First-principles data

Si-CH3-terminated amorphous SiO2 (4.1 groups per nm²), reaction HfCl4 → HfCl3* + Cl* (opening one of the surface's Si-O bonds), 1.45 nm² cell, gas at 10 Pa
functional: transition-state theory on HSE06-D3(BJ)//r²SCAN+rVV10
remark: r2SCAN+rVV10 missed its lab check on sticking probabilities; an unconfirmed saddle; may include the release of crowding strain; one patch of a glass that a learned potential made; the slab may have a lower form; with estimated vibrations
Arrhenius activation energy for reaction from the adsorbed state (250 °C): 1.98 eV
log10[k(250 °C)/s⁻¹] for the adsorbed precursor state reacting: -5.9
base-10 logarithm of the reverse rate coefficient in s⁻¹ at 250 °C: -10.5
log10 of the probability of reaction per gas-surface collision at 250 °C: -13.5